We ran HSE06 hybrid DFT on C_O near the a-HfO2/a-In3GaZn2O8 interface (0.5 Å into the amorphous In3GaZn2O8 from interface 1) (remark: one site in one model; shallow levels aren't counted; the defect moves or rebonds away from this site) and found that its charge state stable throughout the band gap of amorphous In3GaZn2O8 is 6 e.